Formula  Symmetry  System  Theory  Remark  Surface energy per unit area [J m-2]
Co$_2$SnAs(10$\bar{1}$)  #14  -  r²SCAN+rVV10  -  1.6
SmCu2Si2  I4/mmm  (102) surface  DFT-r2SCAN  -  1.6
AcSnGe(041)  #63  -  DFT-r2SCAN  -  0.6
Cd4TeSe3  I-42m  (001) surface  DFT-r2SCAN  -  0.4
CaNbO$_3$(111)  #2  -  DFT-r2SCAN  -  1.0
RuTeS(101)  #61  -  DFT-r2SCAN  -  1.0
AuBi$_{2}$Te$_{4}$  R$\bar{3}$m  (0001)-oriented surface  r²SCAN+rVV10  -  0.2
Mg$_4$Sc$_5$In$_3$S$_{16}$(101)  #3  -  r²SCAN+rVV10  -  1.1
K4Bi3SbO12  R3  (01-12) surface  DFT-r2SCAN  may be polar  0.8
Ba$_4$Al$_6$O$_{12}$Te(211)  #217  -  DFT-r2SCAN  -  1.2
Ta6CN2  P-31m  (0001) surface  DFT-PBEsol  -  3.1
scheelite SrWO4  I41/a  (001) surface  r²SCAN+rVV10  -  0.7